DFT results

Formula, Space group, Functional, Energy per atom referenced to the P3m1 atomic arrangement [meV atom⁻¹]
W2S3Se, "P-3m1, No. 164", PBE+D3(BJ), 1.090